Simulation summary

Task: estimate the HSE06-D3(BJ)//r2SCAN+rVV10 with a CCSD(T) cluster correction result for the etch step (*O)2SiF2 + HCl(g) → (*O)SiClF2 + *OH (HCl breaking the Si-O back bond; once the site has reacted with 1 HF) on α-cristobalite SiO2(101) with 4.9 NH2 per nm² (1.63 nm² cell) (remark: r2SCAN+rVV10 missed its lab check on barriers; a proton is already shared or passed in the adsorbed state; the surface is metastable, as it has a lower form).
Answer: activation barrier (from the adsorbed state) 1.71 eV and overall barrier (largest rise from any state to a later one) 1.71 eV